First-principles data

Compound; Space group; System; Method; net spin moment [μ_B/atom]
(100)-oriented TaCo4Al3 surface; I4/mmm, #139; t_film = 4.1 Å; DFT (PBEsol); 0.00